We ran hybrid DFT (HSE06) on the P_Ge–Al_Ge center in alpha-quartz GeO2 [P3121] (lowest formation energy configuration for each q) (remark: the supercell may bias an open shell's anisotropy; not checked against measurements) and found that its lowest eigenvalue of the elastic dipole tensor in charge state +1, with the Fermi level at the VBM (positive for lattice expansion) is -3.3 eV, its elastic dipole tensor, middle principal component, q = +1, E_F at VBM, positive if the defect expands the lattice is -2.5 eV and its largest eigenvalue of the defect force-dipole tensor at charge +1, with the Fermi level at the valence band edge (positive when the defect expands the lattice) is 0.6 eV.
When a Pt atom (in C8H12Pt; bonded to 3 C, and to N of the surface) of reacted Pt(MeCp)Me3 (split into C9H15Pt (on N and Si) and H (on N)) on pristine β-Si3N4(0001) (0.67 nm⁻² coverage) is calculated with HSE06 ΔSCF on r2SCAN+rVV10 geometries (remark: not checked against measurements; the surface is metastable, as it has a lower form; other products may be lower; less sure for a transition metal in a compound), the core-level Pt 4f7/2 binding-energy shift (relative to Pt bonded to 8 C in gaseous Pt(MeCp)Me3) is -0.07 eV.
We ran RPBE//r2SCAN+rVV10 on the reaction O-SiHMe2* + NH3 → O-SiMe2(NH2)* + H2 (co-reactant's ligand exchange; following O-H* + SiH2Me2 → O-SiHMe2* + H2; the grafted Si is bonded to one O of the surface) on (101) surface of α-cristobalite SiO2 with 4.9 Q³ silanols per nm² (simulation box cross-sectional area: 1.63 nm2) (remark: not checked against measurements) and found that its reactant adsorption energy (negative if bound) is -0.34 eV, its E_rxn (non-interacting reactants to non-interacting products) is -0.61 eV, its reaction energy ΔE_r before product desorption, referenced to the separated reactants is -0.60 eV and its E_des of the gas-phase product is 0.00 eV.
We ran harmonic transition-state theory on optB88-vdW//rev-vdW-DF2 on *HfI4 → *HfI3 + *I on the Hf/N-terminated HfN(100) facet (remark: the same calculation in rev-vdW-DF2 missed its lab check on barriers) and found that its log10 of the rate constant of the forward reaction in s⁻¹ at 200 °C is 5.7, its log10 of the rate constant of the forward reaction in s⁻¹ at 300 °C is 7.0, its log10 of the rate constant of the forward reaction in s⁻¹ at 400 °C is 7.9, its log10 of the backward rate constant in site⁻¹ s⁻¹ at 300 °C and unit coverages is 10.2 and its log10 of the reactive sticking coefficient at 300 °C is 0.0.
We ran r2SCAN on r2SCAN+rVV10 geometries on the reaction Te-O + NH3 → Te-NH2 + H-O of one molecule with one Te-O bond in non-crystalline TeO2 (at the bond with the most stable TS found) (remark: barely checked against measurements; a learned potential made the glass; probably about 0.2 eV too low, to judge by coupled cluster on molecules) and found that its E_TS − E(lowest state of the molecule beside the bond) is 0.57 eV.
We ran TASK on an O vacancy near the amorphous SiO2/β-Ga2O3(-201) interface (1.7 Å into the β-Ga2O3 layer from interface 1, site with 3 gallium neighbours) (remark: one site in one model; a metastable level in HSE06; a nearby site is lower; a lower state of another sort isn't counted; not converged with the cell's size; the same calculation in HSE06 missed its lab check) and found that its (+2/+1) defect level above E_V of β-Ga2O3 is 2.46 eV.
We ran DFT-PBEsol on the SnS-type SnSiSSe monolayer with an upper Si–Se sublayer and a lower Sn–S sublayer (diagonally polarized form, fully relaxed) (remark: not checked against measurements) and found that its total energy with respect to the polar structure is 14.26 meV per 4-atom cell.
When an interstitial N2 molecule in amorphous In-Ga oxide (In:Ga = 2:1) (charge 0, as an N2 molecule, with N bonded to In at 2.45 Å, and N bonded to no metal) is calculated with DFT (r2SCAN) (remark: a learned potential made the glass), the N–N bond length is 1.094 angstrom, the highest harmonic wavenumber of the defect with the host atoms frozen is 2383 cm^-1 and the average Bader charge of those N atoms is -0.05 e.
When the reaction Si-O + HCl → Si-Cl + H-O of one molecule with one Si-O bond in non-crystalline SiOCN with 11 atom % H (represented by Si40O40N18C10H14) (product structure from scission of a representative 1.6 Å bond in a 142° Si–O–Si bridge, target Si originally bound to 4 O, departing O to 2 Si) is calculated with r2SCAN+rVV10 (remark: the glass is a bond-switching model; the attacked bond doesn't fully break), the net Bader charge of the silicon atom under attack is 3.20 e, the Bader charge on the leaving O atom is -1.56 e, the net Bader charge on the reacting molecule's Cl is -0.75 e and the q_Bader(transferred H) is 0.68 e.
When an O atom (bonded to 3 In and 1 Zn; to 2 In and 2 Zn without the defect; 2.67 Å from the defect) at interstitial H (charge -1; as H on metal; nearest metals Zn at 1.6 Å, Zn at 2.2 Å, Zn at 2.7 Å, In at 2.8 Å and Zn at 3.0 Å) in indium zinc oxide (amorphous, 2 In per 1 Zn) is calculated with LAK on r2SCAN geometries (remark: such values missed their lab check; a learned potential made the glass; usually not the lowest form at this charge; includes a lasting rearrangement of the glass), the ¹⁷O C_Q is 2.54 MHz.
When one impact of a neutral 25 eV He atom on bare m-HfO2(-111) surface (projectile launched perpendicular to the surface, aimed to miss oxygen 1.2 Å deep by 0.80 Å and hafnium 1.2 Å deep by 1.59 Å, 0 K substrate, depths taken from the highest host atom, negative above it) is calculated with r2SCAN molecular dynamics (remark: one trajectory, not a mean), the depth coordinate of the projectile at time 319.2 fs is 2.96 angstrom.
When IrAl3 [P63/mmc] (Na3As-type structure, in tension along [10-10], other stresses relaxed) is calculated with DFT (r2SCAN), the true tensile stress σ at ε = 1% is 1.29 GPa, the true tensile stress σ at ε = 2.5% is 3.46 GPa, the true tensile stress σ at ε = 5% is 5.89 GPa, the true tensile stress σ at ε = 7.5% is 8.00 GPa, the true tensile stress σ at ε = 10% is 10.4 GPa and the true tensile stress σ at ε = 12.5% is 12.4 GPa.
When the aqueous oxidation of the Ge-Si bond of Ge(OH)3-SiH3 (a cluster model of SiGe) by H2O2 with NH3 (3 further explicit waters, etchant at 1 mol/L, its parts already together, multistep oxidation) is calculated with r2SCAN-D4/SMD//B3LYP-D4 (remark: this method missed its lab check; the change with temperature is unreliable; ωB97M-V's barriers for Ge and SiGe are far above those from measured etch rates), the log10 of the Eyring rate constant per bond (s⁻¹) at 80 °C and 1 M preassociated etchant is 6.3.
We ran HISS + one-dimensional multiphonon theory with HSE06 coupling on Zn on In's site next to interstitial H in bixbyite In2O3 [Ia-3] (on the In site with 6 O neighbours at a mean 2.19 Å, net spin 1 μB at charge +1 and 0 μB at charge 0, in a metastable form at charge 0) (remark: the carrier changes its orbital on the way; other routes probably dominate; such values missed their lab check badly, and real capture can be far faster) and found that its electron-capture cross section of the +1 charge state at 300 K, direct multiphonon process is 1.1e-18 cm².
When SiCl4 adsorbate on delta-Ni2Si(100) indexed with b < a < c, Ni termination, precovered with Si at 13.4 nm⁻² (slab area 1.05 × 10⁻¹⁴ cm² per cell) is calculated with rev-vdW-DF2, the net Bader charge of the adsorbate is -0.05 e, the ΔWF on adsorption is -0.12 eV and the highest adsorbate normal-mode frequency (harmonic approximation) is 596 cm^-1.
When wz-CdS (P6_3mc) with 1.39% Al substitution on the Cd sublattice, 2.8×10²⁰ cm⁻³ (dopants: neutral and periodic, lattice: undoped r2SCAN+rVV10, site symmetry: 3m) is calculated with DFT (r2SCAN) (remark: not checked against measurements), the average Al nearest-neighbor distance is 2.285 angstrom, the min. NN distance of Al is 2.285 angstrom, the longest bond distance from Al to its first coordination shell is 2.287 angstrom, the Al offset from the regular lattice position is 0.01 angstrom and the average bond length of the replaced host atom before doping is 2.534 angstrom.
We ran DFT (r2SCAN) on InSb (F-43m) with S on 1.56% of the Sb sites (2.3×10²⁰ cm⁻³) (periodic array of neutral dopants, at the undoped r2SCAN+rVV10 lattice, no spin-orbit coupling) (remark: the same calculation in HSE06 missed its lab check; the sampled k-points may miss some valleys) and found that its shift of the absorption edge to higher energy in the dopant-free host with the same number of extra electrons in jellium is 0.886 eV, its m*_e,opt of the undoped host at matched carrier density with jellium compensation is 0.160 m_e and its unscreened plasma frequency of the undoped host with the same number of electrons in a jellium background is 1.39 eV.
When a surface Al atom (bonded to 6 Ni and 2 Al, and to O of the adsorbate; 0.2 Å above the adsorbate-free surface's top heavy atom) beside intact adsorbed WOCl4 on bare NiAl(110) surface (1.08 nm⁻² coverage) is calculated with r2SCAN+rVV10 (remark: partly dissociated, with a bond stretched by over 18%), the smallest bond length d(Al–Ni) is 2.46 angstrom, the d_max(Al–Ni) is 2.65 angstrom, the smallest bonded Al–Al distance is 2.86 angstrom, the longest Al–Al bond length is 2.91 angstrom and the length of the Al-O bond to the adsorbed species is 1.92 angstrom.
We ran r2SCAN with HSE06 band edges on the Ag_Al defect in luzonite Ga3AlAs4 [P-43m] (ordered alloy) and found that its maximum stable charge state is 0.00 e and its lower limit of the stable charge states is -2 e.
We ran hybrid DFT (HSE06) on the Mg_Zr–Cl_O center in monoclinic ZrO2 [P21/c] (lowest formation energy configuration for each q) (remark: not checked against measurements) and found that its Ω_rel for q = -2 with E_F at the valence-band maximum is 8.9 Å3 and its charge-state -2 relaxation volume, Fermi level pinned to the conduction band edge is 10.0 Å3.
When a Ga atom (bonded to 5 O; 3.66 Å from the defect) at an O vacancy holding two H (charge 0; as two H on metals; the missing O was bonded to 3 Ga; nearest metals Ga at 1.9 Å, Ga at 1.9 Å, Ga at 2.1 Å, Ga at 3.1 Å and Ga at 3.6 Å) in indium gallium oxide (amorphous, 1 In per 5 Ga) is calculated with DFT (r2SCAN) (remark: not checked against measurements; a learned potential made the glass; with the core hole its sign may differ), the initial-state ΔBE(Ga 1s) vs. the Ga mean in the defect-free film is -0.12 eV and the ΔE_B(Ga 1s, initial state) with respect to the same site in the defect-free cell is -0.11 eV.
We ran rev-vdW-DF2 on Ru(C6H6)(chd) adsorbed on Al-terminated RuAl(100) precovered with 16.1 H per nm² (1.61 nm² cell, chd: 1,3-cyclohexadiene) and found that its net Bader charge of the adsorbate is -1.34 e, its ΔWF on adsorption is -1.16 eV and its highest adsorbate normal-mode frequency (harmonic approximation) is 3075 cm^-1.
When the Mg_Ga–B_Ga center in wurtzite GaN (charge 0, spin 1/2, about C1 symmetry, nucleus: B with 3 N at 1.48 to 1.55 Å, part of the defect, 2.79 Å from the atom with the most spin) is calculated with hybrid DFT (HSE06), the e²qQ/h for ¹¹B is 3.63 MHz, the quadrupolar asymmetry parameter η_Q is 0.20, the local spin population from Voronoi analysis is 0.000 electrons and the N_p↑ − N_p↓ in the atom's PAW sphere is -0.005 electrons.
We ran harmonic transition-state theory on rev-vdW-DF2 on the reaction Rh(CH2CHCH)(CO)2* → Rh(CO)2* + CH2CHCH* on Rh(100) (remark: this method missed its lab check on barriers) and found that its log10 of the rate constant of the forward reaction in s⁻¹ at 200 °C is 11.0, its log10 of the rate constant of the forward reaction in s⁻¹ at 300 °C is 11.3, its log10 of the rate constant of the forward reaction in s⁻¹ at 400 °C is 11.6 and its log10 of the backward rate constant in site⁻¹ s⁻¹ at 300 °C and unit coverages is 8.9.
When a shorted capacitor of wurtzite ZnO (0001) between W(110) electrodes (8 cation planes thick, bcc W strained to fit the film, single domain) is calculated with LDA on r2SCAN+rVV10 geometries (remark: the same calculation in r2SCAN+rVV10 missed its lab check; an interface reacted; sensitive to the k-mesh; a band edge is near the Fermi level in r2SCAN+rVV10, so carriers may spill into the film; includes any change in the interface's bonding), the ΔΦ_B for electrons (P away from electrode − P toward electrode) is -0.15 eV.
We ran DFT (r2SCAN) on a Ga atom (bonded to 4 O; 3.65 Å from the defect) at an O vacancy (charge +2; the missing O was bonded to 3 In and 1 Ga; nearest metals In at 2.4 Å, In at 2.4 Å, In at 2.5 Å, Ga at 2.6 Å and Ga at 2.6 Å) in a-InGaZnO (In:Ga:Zn = 2:3:1) (remark: such values missed their lab check; a learned potential made the glass; includes a lasting rearrangement of the glass) and found that its ⁷¹Ga quadrupole coupling C_Q (eQV_zz/h) is 18.4 MHz and its η_Q is 0.59.
When gaseous ZrCl4(NCMe) (name: (acetonitrile)tetrachlorozirconium) is calculated with B2GP-PLYP-D3(BJ)//ωB97X-D3(BJ) (remark: not checked against measurements), the vertical detachment energy of the rearranged anion is 3.27 eV.
When a C atom (bonded to 2 H, C and Si) of intact adsorbed Si(nPr)(OMe)3 on Ru(0001), with a quarter layer of O in hcp hollows (2×2) (coverage 0.57 per nm²) is calculated with r2SCAN ΔSCF on r2SCAN+rVV10 geometries (remark: not checked against measurements), the core-level C 1s binding-energy shift (relative to C bonded to 2 H, C and Si in gaseous Si(nPr)(OMe)3, after adding the adsorbate-free surface's work function) is -0.12 eV, the initial-state part of the C 1s shift (relative to C bonded to 2 H, C and Si in gaseous Si(nPr)(OMe)3, after adding the adsorbate-free surface's work function) is 1.37 eV and the final-state (screening) part of the C 1s shift (relative to C bonded to 2 H, C and Si in gaseous Si(nPr)(OMe)3, after adding the adsorbate-free surface's work function) is -1.49 eV.
We ran PBEsol ΔSCF on r2SCAN geometries on a Hf atom (bonded to 5 O at 1.94 to 2.25 Å and 1 H at 2.21 Å; bonded to the added H; 3.0 Å into the monoclinic HfO2(010) from the electrode's outer plane) at H on O's site (2.0 Å into the monoclinic HfO2(010) from the electrode's outer plane) in a stack of TiN(001)/monoclinic HfO2(010)/TiN(001) capacitor with excess oxygen (3.7 atoms/nm²) (remark: atoms' shifts narrowly missed their lab check; one small model of the interface; the shift's zero is unsure by a few tenths of an eV; the frozen core made Hf's shifts 21% too large in test molecules) and found that its hafnium 4f core-electron binding energy relative to its average between 3 and 5.5 Å from the metal in defect-free monoclinic HfO2(010) is -0.15 eV, its initial-state component of the Hf 4f CLS vs. the mean line in pristine m-HfO2(010) at 3–5.5 Å from the metal is 0.08 eV and its core-hole screening contribution to the Hf 4f BE shift, referenced to the average over sites 3–5.5 Å from the metal in defect-free m-HfO2(010) is -0.23 eV.
When a single Mg adatom at a close-packed step of Al(100) is calculated with RPBE (remark: the same calculation in r2SCAN+rVV10 missed its lab check on barriers), the hopping activation energy on the upper side of the step, on the terrace is 0.393 eV, the edge-diffusion activation barrier at the lower step edge (hop mechanism) is 0.187 eV, the barrier for adatom descent by rolling over the step edge, from the upper-edge site is 0.497 eV, the Schwoebel barrier for hopping over the step edge (descent saddle less terrace saddle) is 0.095 eV, the push-out barrier for step descent, from the upper edge is 0.426 eV and the Ehrlich-Schwoebel (ES) barrier, exchange mechanism, as descent saddle minus terrace saddle is 0.024 eV.
We ran r2SCAN with half a core hole on an O atom (neighbours Zn at 1.92 Å (which has 3 O), Zn at 1.96 Å (4 O), Zn at 2.03 Å (4 O), Zn at 2.06 Å (5 O); 2.75 Å from the defect) at an O vacancy (charge +2; the missing O was bonded to 1 In and 3 Zn; nearest metals In at 2.3 Å, Zn at 2.4 Å, Zn at 2.5 Å, Zn at 2.7 Å and Zn at 3.3 Å) in indium zinc oxide (amorphous, 1 In per 2 Zn) (1 eV broadening applied, energy calibrant: measured ZnO peak) (remark: such values missed their lab check; a learned potential made the glass) and found that its leading-edge position of the O K-edge XAS at σ_abs = 0.25 Mb is 531.89 eV, its absorption-weighted mean photon energy ⟨E⟩ at the O K edge from 528 to 548 eV is 538.75 eV, its location of the 1st of 3 maxima in the O K-edge absorption cross-section is 534.0 eV, its O K-edge XAS peak position (peak 2 of 3) is 536.9 eV and its position of the 3rd of 3 oxygen K-edge X-ray absorption peaks is 540.3 eV.
When a Ga atom (with a share of the trapped electrons; neighbours O at 1.86, 1.91 and 1.91 Å; nearest metal Zn at 2.57 Å; 1.55 Å from the defect) at an O vacancy (charge 0; the missing O was bonded to 1 Ga and 2 Zn; nearest metals Ga at 1.5 Å, Zn at 1.6 Å, Zn at 1.7 Å, Zn at 3.5 Å and Zn at 3.6 Å) in gallium zinc oxide (amorphous, 1 Ga per 1 Zn) is calculated with DFT (r2SCAN) (remark: such values missed their lab check; a learned potential made the glass), the ⁷¹Ga quadrupole coupling C_Q (eQV_zz/h) is -21.4 MHz and the η_Q is 0.49.